DFT results

rev-vdW-DF2 gives Cl absorbed interstitially just under the (10-10) surface of Ru (1.4 Cl atoms/nm², lowest-energy site 2.15–4.3 Å below the surface) (remark: metastable, as a structure with a displaced host atom lies over 1 eV lower) a vertical position of Cl above the clean surface's outermost atoms of -3.35 Å, a Cl–Ru nearest-neighbour distance of 2.10 Å and a Bader net atomic charge Q(Cl) of -0.51 e.